Task: estimate the scalar-relativistic r²SCAN result for an isolated pair of neutral H and Cd atoms (lowest electronic state found, classical scattering by the repulsive part of the potential, by centre-of-mass energy) (remark: not checked against measurements).
Answer: diffusion cross-section Q⁽¹⁾ at E = 100 eV 1.07 Å², diffusion cross-section Q⁽¹⁾ at E = 300 eV 0.523 Å², diffusion cross-section Q⁽¹⁾ at E = 1000 eV 0.192 Å² and diffusion cross-section Q⁽¹⁾ at E = 3000 eV 0.0614 Å²

Task: estimate the harmonic transition-state theory on rev-vdW-DF2 result for the bond-breaking step that turns adsorbed SiI3CH2CHCH2 into adsorbed SiI2CH2CHCH2 plus iodine adatom on Co/Si-terminated CoSi(100) (remark: this method missed its lab check on barriers).
Answer: log10 of the forward rate constant in s⁻¹ at 200 °C 10.6, log10 of the forward rate constant in s⁻¹ at 300 °C 10.9, log10 of the forward rate constant in s⁻¹ at 400 °C 11.2 and log10 of the reactive sticking probability at 300 °C 0.0

Q: What does ωB97M-V//ωB97X-D3(BJ) give for the gas-phase dissociation BH(OtBu)⁻ → B(OtBu) + H⁻ (remark: not checked against measurements)?
A: The ΔE_diss(0 K) is 1.50 eV.

Q: What does rev-vdW-DF2//r²SCAN+rVV10 give for the etch step (*O)4Si + H2O(g) → (*O)3Si(OH) + *OH (H2O breaking the Si-O back bond) on bare α-quartz SiO2(0001), closed by siloxane bridges (1.44 nm² surface cell) (remark: not checked against measurements)?
A: The adsorption energy E_ads before reaction (negative = exothermic) is -0.17 eV, the reaction energy ΔE_r (product relative to isolated reactants) is 1.71 eV and the ΔE_r for the best of the sites examined (separated reactants to product) is 1.55 eV.